compound  symmetry  case  method  remark  mean electron effective mass [electron masses]
stannite Ag2ZnGeS4  -  -  r2SCAN  -  0.18
MgZn3Cd2O6  Cm  -1% (100) biaxial strain  PW91  -  0.14
B2 NaCl  Pm-3m  -  PBE  -  0.37
Li8GeO6  R-3  -0.8% (0001) biaxial strain  PBEsol  -  0.66
AuNaTe4  P2/c  -  PBE+D3  doubtful: the gap is so narrow that the bands may be inverted  0.27
In2Ga2AlP5  R3m  -  PBE+D3(BJ)  -  0.10
BiNbC2  P6_3mc  under 2 GPa  r2SCAN+D3(BJ)-ATM  -  0.41
Pb2ZrHfO6  P4mm  -  LDA  -  0.33
Mo2S3Se  P3m1  +3.6% shear strain between [11-20] and [0001]  r2SCAN  doubtful  0.56
ScSbO3  R3m  -  r2SCAN  -  0.61
BaB2ZrO6  R-3  -2% (0001) biaxial strain  PBEsol  doubtful  1.66
HgZn5Se6  Pm  biaxially strained by +2% in the (001) plane, cell otherwise fixed  r2SCAN  -  0.09
SnMgO2  P4/nmm  -  LDA  doubtful  0.37
Sr2ZrSnO6  I4/m  +2.25% biaxial strain in the (001) plane  vdW-DF-cx  -  0.49
Mg2CdZn2O5  R3m  -  mBJ  -  0.52
InGaSTe  Pmn2_1  uniaxially strained by +3% along [100]  RPBE  -  0.24